First-principles data

r2SCAN+U run on Lu2Cu6ScIn3O12 (R-3, No. 148) finished: cell volume per atom = 13.8 Å³ per atom
DFT (r2SCAN) run on scandium zirconate (P-1, No. 2) finished: cell volume per atom = 11.7 Å³ per atom
r2SCAN, of the electrons alone, at long wavelengths run on Bi2O2(TeO3) (C2, No. 5) finished: linear birefringence = 0.093, refraction index = 2.302 [measured: Bi2O2(TeO3) (smirnite, Aem2): refractive index = 2.46 (at 589 nm, greatest principal value)]
DFT (r2SCAN) run on Li3CaPt2SnBi (P-4m2, No. 115) finished: cell volume per atom = 18.4 Å³ per atom
DFT (r2SCAN) run on Co2NiPt (001) surface (Cmcm, No. 63) finished: work function φ = 5.04 eV
hybrid DFT (HSE06) run on PtSn3Se4S4 (P-3m1, No. 164) finished: theoretical E_gap = 0.86 eV
r2SCAN+rVV10 run on Sr3Bi2O (150) surface (Cmcm, No. 63) finished: surface energy per unit area = 0.61 J/m^2
DFT (r2SCAN) run on ordered Ta0.25Nb0.75C (100) surface (Pm-3m, No. 221) finished: surface energy per unit area = 1.54 J/m^2